Compound	Symmetry	Functional	Remark	Lowest optical phonon at the zone centre (negative if imaginary) [cm⁻¹]
monoclinic Au₂ZnGeS₃Te	Cm	SevenNet-0 (machine-learned potential)	doubtful: it relaxed to a cell whose proportions differ from the given one's by over 8%	30.70